At the r²SCAN level, a cubic PtMgTe(110) slab (space group F-43m, no. 216) (remark: on (110), nearest to Pt) shows an energy barrier for dissociating gaseous H2 on the surface (r²SCAN) of 0.08 eV and a DFT-r2SCAN transition-state energy for bond cleavage in H2 of 0.08 eV. According to r²SCAN, trigonal Zr26Ba3Na6N39 (space group P3, no. 143) has a formation energy per atom of -1.62 eV per atom. According to QSGW with the vertex, chalcopyrite ZnGeP2 has a vertex-corrected QSGW band gap of 2.08 eV and a lowest direct QP bandgap (QSGW incl. vertex correction) of 2.18 eV. In the lab, it shows a band gap of 2.2 eV and a smallest direct gap of 2.39 eV (300 K, reflectance spectra). At the r²SCAN level, rhombohedral Co15Zn8YS32 (space group R-3m, no. 166) shows a net magnetic moment μ of 0.00 μ_B/atom. According to r2SCAN+rVV10, an orthorhombic CoHfP(101) slab (space group Pnma, no. 62) (NSP calculation) has a surface energy σ of 2.56 J/m². At the PBEsol level, tetragonal In2ZnTe4 (space group I-4, no. 82) shows a shear modulus G of 17 GPa and an elastic modulus of 42 GPa. At the r²SCAN level, cubic Ga17Os6Lu6 (space group Fm-3m, no. 225) shows a net magnetic moment μ of 0.00 μ_B/atom. According to r²SCAN, a hexagonal AuMnS2(10-11) slab (space group P63/mmc, no. 194) has a workfunction of 5.05 eV.